DFT results

Compound  Case  Functional  Remark  ⁶⁷Zn NMR quadrupolar coupling parameter C_Q [MHz]
amorphous InGaZnO4 (cooled at 3 K/ps)  Zn atom (bonded to 4 O; 3.66 Å from the defect) at an O vacancy (charge +2; the missing O was bonded to 1 In and 2 Ga; nearest metals Ga at 2.4 Å, Zn at 2.7 Å, Ga at 2.7 Å, In at 2.8 Å and Zn at 2.8 Å)  LAK on r2SCAN geometries  such values missed their lab check; a learned potential made the glass  22.2
amorphous 4:2:3 indium-gallium-zinc oxide  Zn atom (bonded to 4 O and 1 H; to 4 O without the defect; 1.82 Å from the defect) at interstitial H (charge -1; as H on metal; nearest metals In at 1.8 Å, Zn at 1.8 Å, Ga at 2.8 Å, In at 2.9 Å and Zn at 3.0 Å)  HSE06 on r2SCAN geometries  such values missed their lab check; a learned potential made the glass; usually not the lowest form at this charge  20.9